Crystal & Space group & Case & Method & Average displacement of first-nearest-neighbor atoms away from the defect site [angstrom] & Largest atomic shift in the host crystal [angstrom] \\
\hline
tetragonal Fr$_5$HF$_4$ & I4/m & neutral F vacancy defect, 30 atoms per supercell & HSE06 hybrid DFT & 0.135 & 0.151 \\